Calculated properties

Ca3Pd4Al4 (I-43m) / r2SCAN / formation energy: -0.73 eV/atom
Ti-V-Sn compound TiVSn4 (No. 140) / r2SCAN / site moments (Ti): -1.02 μB / site moments (V): 1.83 μB